Simulation summary

A Mg interstitial in Zn2SnO4 (P4122) was studied in r2SCAN (remark: the guest may have taken a host atom's site), where its QTAIM charge of the Mg atom with the defect in the +2 charge state equals 1.75 e.
the reaction 4 [Al(N(CH3)2)3]2(g) + RuCl2(CO)3(g) → RuAl6(s) + 2 AlCl(g) + 12 HN(CH3)2(g) + 12 CH3NCH2(g) + 3 CO(g) was studied in RPBE//rev-vdW-DF2 (remark: this method missed its lab check, putting depositions too far uphill), where its electronic reaction energy ΔEr equals 18.40 eV, its reaction free energy at 200 °C with each gas at 1 bar equals -2.44 eV, its reaction free energy at 300 °C with each gas at 1 bar equals -6.43 eV and its reaction free energy at 400 °C with each gas at 1 bar equals -10.38 eV.
Within PBEsol ΔSCF on r2SCAN+rVV10 geometries, a C atom (in C8H21HfN2O2; bonded to 2 H, N and C; one of 2 alike) of the adsorbed product of the step O-Hf(NEtMe)3* + glycol → O-Hf(NEtMe)2(OCH2CH2OH)* + HNEtMe (earlier: Hf(NEtMe)4 binds at O-H and loses NEtMe as HNEtMe) on (101) surface of α-cristobalite SiO2 with a single-silanol density of 4.9 nm⁻² (coverage 0.61 × 10¹⁴ cm⁻²) (remark: its lab check passed, but had no case like this; the product may have lower forms) is found to have a C 1s BE (vs. E_vac of the adsorbate-free surface, one-point calibration to experiment) of 290.83 eV.
Within optB88-vdW//rev-vdW-DF2, the reaction SiBrCl3* → SiCl3* + Br* on Si/Ti-terminated C54-TiSi2(131) (axes a < b < c) (remark: not checked against measurements) is found to have a reaction energy E_rxn, non-interacting separate adsorbates of -2.49 eV.
Within scalar-relativistic r2SCAN, the isolated neutral Ag–Lu diatomic system (lowest state found, positive when the dipole vector (− to +) points toward Lu) is found to have a permanent dipole moment (PDM) at R = 0.4 Å of 0.66 D, a permanent dipole moment (PDM) at R = 0.45 Å of -0.72 D, a permanent dipole moment (PDM) at R = 0.5 Å of 1.59 D, a permanent dipole moment (PDM) at R = 0.6 Å of 4.20 D, a permanent dipole moment (PDM) at R = 0.7 Å of -0.04 D and a permanent dipole moment (PDM) at R = 0.8 Å of 4.42 D.
One CH4 molecule in hydrogenated amorphous silicon-carbon alloy (a-SiC:H) with 42 at.% H (model composition Si40C44H60) was studied in transition-state theory on rev-vdW-DF2 on r2SCAN+rVV10 geometries (remark: not checked against measurements; the glass is a bond-switching model; uncertain by an order of magnitude or more; a real film may be far more permeable; in some cells a lower path may be missing), where its decadic logarithm of the gas permeability coefficient in mol/(m s Pa), low-concentration limit, 25 °C, median of 5 model cells equals -60.3, its decadic logarithm of the gas permeability coefficient in mol/(m s Pa), low-concentration limit, 200 °C, median of 5 model cells equals -43.7 and its decadic logarithm of the gas permeability coefficient in mol/(m s Pa), low-concentration limit, 400 °C, median of 5 model cells equals -35.3.
a polar o-phase (Pca21) Hf0.5Zr0.5O2 (001) film with 6 layers of metal ions and vacuum on both sides (polar axis c, Hf and Zr in alternate planes, 1×2 cell, with 2 × (OH⁻ added on the positive face and H⁺ added on the negative face), doped with 2 Y for Hf and 1 O vacancy per 53 Å² cell, dopants in the outermost cation layer at the polarization's negative face) was studied in r2SCAN+rVV10 (remark: not checked against measurements; sensitive to the arrangement of H; the k-mesh can miss a band edge), where its ionization potential (IP) on the positive-polarization side equals 6.74 eV, its ionization energy of the negative polar surface equals 6.55 eV, its P+ surface electron affinity equals 2.65 eV, its EA (negative polar face) equals 2.46 eV and its calculated energy gap (counting any surface states) equals 4.1 eV.
gaseous ZrCpF2 (name: (cyclopentadienyl)difluorozirconium) was studied in ωB97M-V//ωB97X-D3(BJ), where its ΔE_relax (cation, neutral geometry → cation geometry) equals -0.10 eV and its energy of the relaxed anion relative to the anion at the neutral geometry equals -0.06 eV.
Zn at the Cu/β-Si3N4 coincidence phase boundary, (111) plane of Cu against (0001) plane of β-Si3N4 (substitution at the most open Cu site, coverage one solute per 0.50 nm², 9 and 1 surface cells matched, relative rotation 0°, Si3N4 strained -0.3% and -0.3%) was studied in r2SCAN (remark: not checked against measurements; an idealized interface, with no sites tried inside the Si3N4), where its segregation energy relative to a substitutional site in bulk Cu (negative = favorable segregation) equals -0.11 eV.
Within r2SCAN, Na diffusing by the vacancy mechanism in Mo (Im-3m) (on the Mo sublattice, in a pair with one Mo vacancy) (remark: this method missed its lab check on differences between solutes) is found to have a Q with thermal equilibrium vacancies of 4.16 eV and an activation energy of diffusion at a fixed vacancy concentration of 1.05 eV.
Within HSE06, oxygen-vacancy–nitrogen complex near the interface of an amorphous Al2O3 film on amorphous InGaZn4O7 (depth in a-Al2O3 = 1.9 Å, relative to interface 1) (remark: one site in one model; its depth differs with its charge; this method missed its lab check) is found to have an isotropic HFCC (14N) of the atom with the largest spin population, charge state +2 of 23.6 MHz.
Within r2SCAN+rVV10, a (100) superlattice of rutile TiO2 and SnO2 (2 and 2 cation planes in turn, stress-free, space group Pc, the ideal rutile cell's axes) (remark: not checked against measurements; undoped rutile TiO2 comes out much too soft) is found to have an average polar displacement of Ti along a of 0.000 Å, a mean Ti polar displacement along the b axis of 0.009 Å and an average Ti polar off-centering along c of 0.142 Å.
Within r2SCAN, a Ga atom (with a share of the trapped electrons; neighbours O at 1.87, 1.88 and 1.89 Å; nearest metal Ga at 2.55 Å; 1.83 Å from the defect) at an O vacancy (charge 0; the missing O was bonded to 2 Ga and 1 Zn; nearest metals Ga at 1.5 Å, Ga at 1.8 Å, Ga at 3.2 Å, Zn at 3.3 Å and Zn at 3.4 Å) in amorphous multicomponent oxide with In, Ga and Zn cations in a mole ratio of 1:1:2 (remark: such values missed their lab check; a learned potential made the glass; includes a lasting rearrangement of the glass) is found to have a ⁷¹Ga NMR quadrupolar coupling parameter C_Q of 12.2 MHz and an asymmetry parameter of the nuclear quadrupole interaction of 0.35.
HF-mediated Si–N bond scission in the SiCN model cluster Si(CH3)2(NH2)-NHSiH3 in water (3 additional explicit H₂O, etchant at 1 mol L⁻¹, associative reaction path) was studied in ωB97M-V/SMD//B3LYP-D4 (remark: this method missed its lab check; the change with temperature is unreliable; probably overstates the barrier, as another protonated group would leave first; ωB97M-V's Si-N barriers are far below those from measured etch rates), where its Gibbs energy of activation at 80 °C taken as the largest increase from the reactants or any preceding minimum equals 58.9 kJ mol⁻¹ and its log10 of the per-bond transition state theory rate in s⁻¹ at 80 °C in 1 M etchant equals 4.2.
The 1/2⟨110⟩ edge dislocation in Ag (Fm-3m) (dislocation with b = 1/2⟨110⟩ lying along ⟨112⟩ in the (111) slip plane, periodic dipole model, 25 Å between cores) was studied in RPBE on PBEsol geometries (remark: not checked against measurements), where its dislocation line energy (core + elastic) equals 0.328 eV/Å.
Within transition-state theory on HSE06-D3(BJ)//r2SCAN+rVV10, MoCl5 adsorbed on a full inhibitor layer of acetylacetone (enol) (bound by Hacac + OH* → C5H7O2* + H2O; 2.8 per nm²), less one molecule per cell, on Cu native-oxide surrogate, Cu2O(100) with 5.6 bridging OH per square nanometer (1.43 nm² supercell) (remark: not checked against measurements; with estimated vibrations) is found to have an Arrhenius E_des for intact molecular desorption at 400 °C of 2.41 eV, a decadic logarithm of the molecular desorption rate constant in s⁻¹ at 250 °C of -6.4, a decadic logarithm of the molecular desorption rate constant in s⁻¹ at 400 °C of -1.2 and a decadic logarithm of the molecular desorption rate constant in s⁻¹ at 550 °C of 2.1.
A Zn atom (bonded to 4 O at 1.93 to 2.03 Å) in amorphous In-Zn oxide (In:Zn = 5:1) (defect-free, quenched sample 1) was studied in r2SCAN (remark: such values missed their lab check; a learned potential made the glass), where its zinc-67 quadrupolar coupling C_Q equals 21.8 MHz and its asymmetry parameter of the nuclear quadrupole interaction equals 0.65.
Within ωB97M-V/SMD//B3LYP-D4, TS1 for Si–Ge cleavage by HF in the SiGe cluster model SiH(GeH3)(SiH3)-GeH3 in aqueous solution (3 further explicit waters, etchant at 1 mol/L, associative path; at this point: Si-F forms and 2 H transfers) is found to have a Wiberg index of the scissile Si–Ge bond to the leaving group of 0.76, an intrinsic atomic orbital partial charge on the central silicon atom of 0.41 e, an IAO partial charge of the leaving germanium atom of 0.01 e and a Wiberg index for the partially formed Si-F bond of 0.26.
H_O (one H on an O site) in amorphous In-Ga-Zn oxide with In:Ga:Zn = 10:1:1 was studied in HSE06 (relaxed in HSE06) (remark: a learned potential made the glass; not checked against measurements; in r2SCAN it would probably ionise first at some sites), where its standard deviation over sites of the lowest single-hop barrier, charge +1, from H on metal to a hydroxyl equals 0.30 eV.
the aqueous cleavage of the Si-N bond of Si(NH2)2(OH)-NHSiH3 (a cluster model of silicon nitride) by acetic acid (3 additional explicit H₂O, etchant at 1 mol L⁻¹, associative reaction path) was studied in PBE0-D3(BJ)/SMD//B3LYP-D4 (remark: this method missed its lab check; in ωB97M-V/SMD it lies below a neighboring minimum, so is no barrier from that side), where its Gibbs free energy change at 25 °C from the isolated reactants to the third transition state (transfer of hydrogen) equals -16.1 kJ mol⁻¹.
Within rev-vdW-DF2, Hf in place of one Mo atom 5.0 Å below the Si-terminated tetragonal MoSi2(112) surface is found to have a height h of Hf above the top atoms of the bare surface of -5.00 Å, an off-site displacement of Hf of 0.04 Å, a shortest Hf–Si distance of 2.64 Å, a shortest Hf–Mo distance of 3.21 Å, a QTAIM charge of Hf of 1.13 e and a largest host-lattice atomic displacement u_max of 0.12 Å.
Within PBEsol (partly with r2SCAN force constants) + T-matrix and Boltzmann transport, a C atom occupying a Ga lattice site in zincblende GaP (F-43m) (q = -1, C relaxed off-site, no electron–phonon scattering, defect density 1e20 cm⁻³) (remark: the same calculation in r2SCAN missed its lab check on dopants that give free carriers; the defect's scattering is probably a little low; from a small supercell, whose images affect the defect strongly) is found to have a phonon thermal conductivity at 200 K of 50.3 W m⁻¹ K⁻¹, a phonon thermal conductivity at 400 K of 28.6 W m⁻¹ K⁻¹ and a phonon thermal conductivity at 600 K of 20.6 W m⁻¹ K⁻¹.
Within DD-RSH-CAM, a Ba atom occupying a Ge lattice site in zincblende GeSi (remark: not converged with the cell's size) is found to have a zero-phonon line (ZPL) for electron capture at q = 0 of 0.55 eV, a structural relaxation energy after a defect of charge 0 captures an electron of 0.21 eV, an average vibrational quantum for electron capture by a centre of charge 0 of 20 meV, a classical nonradiative multiphonon (NMP) barrier for electron capture in charge state 0 of 0.14 eV, an emission maximum assuming radiative electron capture by a center of charge 0 of 0.34 eV and a free-to-bound emission linewidth at room temperature (electron capture in charge state 0) of 0.25 eV.
RuAl (CsCl prototype), Σ5 (310)[001] symmetric tilt GB, Sn on Al site (segregation site: most compressed Al, boundary area per solute atom = 0.84 nm²) was studied in r2SCAN (remark: not checked against measurements), where its E_seg vs. substitutional solute in bulk RuAl (E_seg < 0: segregation favored) equals 0.45 eV.